Calculated properties

diamond-cubic Ge (space group No. 227), ($\mathrm{Li_{i}}$–$\mathrm{B_{Ge}}$) defect complex, at the measured lattice, charge 0, C3v symmetry, local vibrational mode: the 3rd highest of 4, 2-fold degenerate | RPBE (remark: may depend on the cell's size and k-points) | harmonic frequency: 390 1/cm